PtPdSe4 (P2/m), neutral hydrogen at an interstitial site (H_i), 24-atom host supercell, chemical potentials taken from the elemental phases by rVV10 => formation energy E_f 0.73 eV
PbCdTe2 (R-3m), neutral tellurium antisite on the lead site (TePb), 28-atom host supercell, chemical potentials taken from the elemental phases by PBE (remark: doubtful: it includes the strain energy of another functional's geometry) => formation energy E_f 1.41 eV
TaMoS2Se2 (P3m1), neutral sulfur vacancy (VS) (next to 3 Ta), 24-atom host supercell, chemical potentials taken from the elemental phases by PET-MAD-S 1.6 (machine-learned potential) (remark: doubtful: it includes the strain energy of another functional's geometry) => formation energy E_f 3.33 eV
ordered PbZr0.5Ti0.5O3 (P4mm), neutral zirconium antisite on the lead site (ZrPb) (site 2 of 2), 30-atom host supercell, chemical potentials taken from the elemental phases by PBEsol => formation energy E_f -1.75 eV
GeSi2 (Imm2), neutral germanium antisite on the silicon site (GeSi) (next to 4 Si), supercell of 30 atoms, under silicon-rich conditions by SCAN (remark: doubtful: it includes the strain energy of another functional's geometry) => formation energy E_f 0.01 eV
NaFeAs (sodium iron arsenide) (P4/nmm), neutral hydrogen at an interstitial site (H_i), 24-atom host supercell, chemical potentials taken from the elemental phases by r²SCAN+rVV10 => formation energy E_f 0.44 eV
TiNi2Al (Fm-3m), neutral nickel vacancy (VNi), 32-atom host supercell, chemical potentials taken from the elemental phases by PBE => formation energy E_f 1.32 eV
Hf3WC4 (R-3m), neutral W vacancy, 32-atom cell, from the pure elements by PBEsol (remark: doubtful: it includes the strain energy of another functional's geometry) => formation energy E_f 4.88 eV
ordered Ge0.125Si0.875 (P-43m), neutral copper at an interstitial site (Cu_i), supercell of 32 atoms, under silicon-rich conditions by r2SCAN (remark: doubtful: it includes the strain energy of another functional's geometry) => formation energy E_f 1.82 eV
Al2SbBi (No. 115), neutral Al-on-Bi antisite defect, 32-atom host supercell, chemical potentials taken from the elemental phases by LDA (remark: doubtful) => formation energy E_f 1.66 eV
ordered ZrSe0.5Te1.5 (P3m1), neutral selenium vacancy (VSe), 24-atom host supercell, chemical potentials taken from the elemental phases by LDA (remark: doubtful: it includes the strain energy of another functional's geometry) => formation energy E_f 3.83 eV
beta-trigermanium tetranitride (P63/m), neutral nitrogen vacancy (VN) (site 1 of 2), supercell of 28 atoms, under nitrogen-rich conditions by PBEsol (remark: doubtful) => formation energy E_f 2.97 eV
Ti2CN (R-3m), neutral Ti vacancy, 28-atom cell, from the pure elements by rev-vdW-DF2 (remark: doubtful: it includes the strain energy of another functional's geometry) => formation energy E_f 5.94 eV
HfSTe (P3m1), neutral tellurium antisite on the sulfur site (TeS) (site 3 of 4), 36-atom host supercell, chemical potentials taken from the elemental phases by PBE+D3(BJ) => formation energy E_f 1.45 eV
NiFe (Fmmm), neutral nickel vacancy (VNi) (next to 6 Fe and 6 Ni), supercell of 32 atoms, under nickel-rich conditions by PBEsol => formation energy E_f 2.02 eV
A15 V3Ge (Pm-3n), neutral Ge-on-V antisite, 32-atom cell, V-rich by PET-MAD-S 1.6 (machine-learned potential) => formation energy E_f 2.26 eV